1. glassy Ga$_{2}$O$_{3}$, O atom (bonded to 3 Ga; 2.71 Å from the defect) at interstitial H (charge -1; as a hydroxyl; nearest metals Ga at 2.4 Å, Ga at 2.4 Å, Ga at 2.8 Å, Ga at 3.2 Å and Ga at 3.4 Å): r2SCAN (remark: such values missed their lab check; a learned potential made the glass; metals trap two of the electrons, and in HSE06 such forms are almost never as stable as charge +1; includes a lasting rearrangement of the glass) NQCC C_Q for ¹⁷O 5.49 MHz, EFG asymmetry parameter η 0.42
2. freestanding (001)-oriented HfO$_{2}$ thin film 8 cation layers thick, cut from the ferroelectric orthorhombic Pca2_1 phase, polar axis [001], coverage of 2 H$_{2}$O per 26 Å² on each face, with 1 H⁺ per 26 Å² shifted from the positive face to the negative face: HSE06 on r2SCAN+rVV10 geometries (remark: not checked against measurements; rough, as the bare film leaves this phase) change in total energy per cell when the adsorbate-free film takes up H$_{2}$O (negative if stabilizing) -4.577 eV
3. O_Se in a penta-PdSe$_{2}$ single layer without substrate: dielectric-dependent range-separated hybrid r2SCAN (remark: such values missed their lab check) transition level ε(0/1-) measured from the VBM 2.56 eV, transition level ε(0/1-) measured down from the CBM 0.24 eV, Fermi-level position of the 0/-1 charge-state transition, with the vacuum level as zero -3.74 eV
4. amorphous In-Ga-Zn oxide (In:Ga:Zn = 4:1:1), O atom (bonded to 4 In; 2.75 Å from the defect) at an O vacancy holding two H (charge +2; as one H on metal and a hydroxyl; the missing O was bonded to 3 In and 1 Zn; nearest metals Zn at 1.9 Å, In at 2.1 Å, In at 2.2 Å, In at 2.4 Å and In at 3.6 Å): HSE06 on r2SCAN geometries (remark: such values missed their lab check; a learned potential made the glass) NQCC C_Q for ¹⁷O 1.61 MHz
5. cubic cobalt disilicide in Fm$\bar{3}$m, Al dissolved, chemical potentials bounded by the elemental phases or spontaneous vacancy formation, competing compounds not considered: r2SCAN (remark: not checked against measurements) equilibrium interstitial diffusion activation energy Q in the Co-rich limit, measured from its lowest-energy site 4.32 eV, equilibrium interstitial diffusion activation energy Q in the Si-rich limit, measured from its lowest-energy site 3.71 eV
6. bare RuAl(110) surface, surface Ru atom (bonded to 6 Al and 4 Ru, and to O and Ru of the adsorbate; 0.1 Å below the adsorbate-free surface's top heavy atom; one of 2 alike) beside reacted RuO4 (split into O2Ru (on Al and Ru) and 2 × O (on Al and Ru)), surface coverage 1.00 nm⁻²: r2SCAN+rVV10 (remark: other products may be lower) smallest bonded Ru–Al distance 2.45 Å, maximum bond distance r$_{max}$(Ru–Al) 2.72 Å, length of the shortest ruthenium–ruthenium bond 2.88 Å, Ru-Ru bond length (max) 3.04 Å, Ru(surface)-O(adsorbate) bond distance 2.27 Å, bond length from surface Ru to adsorbate Ru 2.41 Å
7. the gas-phase reaction InMe2(iPr-amd) → InMe2 + iPr-amd, iPr-amd: N,N'-diisopropylacetamidinato: a collision-limit estimate on ωB97M-V//PBE0-D3(BJ) (remark: not checked against measurements) upper-limit estimate of log10(k$_{∞}$ / s⁻¹) at T = 200 °C -20.0, upper-limit estimate of log10(k$_{∞}$ / s⁻¹) at T = 300 °C -12.9, upper-limit estimate of log10(k$_{∞}$ / s⁻¹) at T = 400 °C -7.9
8. gas-phase dissociation WOCl4(NHMe2)⁻ → WOCl3(NHMe2) + Cl⁻: ωB97M-V//ωB97X-D3(BJ) (remark: not checked against measurements) energy change on dissociation at 0 K 2.12 eV